Calculated properties

With r²SCAN+rVV10, we obtain for trigonal Ag2F (01-11) on monoclinic Cu2SiS3 (010) (remark: this method failed a lab check: work of separation) a work of separation per unit area of 1.07 J/m^2.
With r²SCAN+rVV10, we obtain for the interface between Ni (111) and zircon-structured ScPO4 (100) a vertical distance across the interface of 1.95 Å.
Calculations on tetragonal AgAlS2 (101) with a CuAu-I-type MnPt (001) overlayer with r²SCAN+rVV10 with HSE06 band edges (remark: this method failed a lab check: a barrier's change between two metals on one substrate) yield an n-type Schottky barrier height of 0.83 eV and a p-type Schottky barrier height of 2.36 eV.
Calculations on Pnma NiGe(101) on P41212 TeO2(110) with r²SCAN+rVV10 (remark: this method failed a lab check: work of separation) yield a work of separation per unit area of 1.30 J/m^2.